Computed values

amorphous Zr73Hf27 oxynitride with 49% N by r2SCAN+rVV10 (remark: a learned potential made the glass; this method failed its lab check; its conductivities tend to be low) -> Allen-Feldman thermal conductivity at 100 K 0.451 W/m-K, Allen-Feldman thermal conductivity at 150 K 0.628 W/m-K, Allen-Feldman thermal conductivity at 200 K 0.756 W/m-K, Allen-Feldman thermal conductivity at 250 K 0.847 W/m-K, Allen-Feldman thermal conductivity at 400 K 0.991 W/m-K, Allen-Feldman thermal conductivity at 500 K 1.03 W/m-K
amorphous 86.4HfO$_{2}$–8Sc$_{2}$O$_{3}$–5.7Ta$_{2}$O$_{5}$ (mol%) by r2SCAN+rVV10 (remark: a learned potential made the glass; this method failed its lab check; its conductivities tend to be low) -> Allen-Feldman thermal conductivity at 100 K 0.420 W/m-K, Allen-Feldman thermal conductivity at 150 K 0.584 W/m-K, Allen-Feldman thermal conductivity at 200 K 0.708 W/m-K, Allen-Feldman thermal conductivity at 250 K 0.800 W/m-K, Allen-Feldman thermal conductivity at 400 K 0.948 W/m-K, Allen-Feldman thermal conductivity at 500 K 0.995 W/m-K
a-Ge$_{45}$Te$_{39}$Se$_{16}$ by r2SCAN+rVV10 (remark: a learned potential made the glass; this method failed its lab check; its conductivities tend to be low) -> Allen-Feldman thermal conductivity at 100 K 0.149 W/m-K, Allen-Feldman thermal conductivity at 150 K 0.157 W/m-K, Allen-Feldman thermal conductivity at 200 K 0.160 W/m-K, Allen-Feldman thermal conductivity at 250 K 0.161 W/m-K, Allen-Feldman thermal conductivity at 400 K 0.163 W/m-K, Allen-Feldman thermal conductivity at 500 K 0.163 W/m-K
a-Ge$_{25}$As$_{14}$Se$_{61}$ by r2SCAN+rVV10 (remark: a learned potential made the glass; this method failed its lab check; its conductivities tend to be low) -> Allen-Feldman thermal conductivity at 600 K 0.153 W/m-K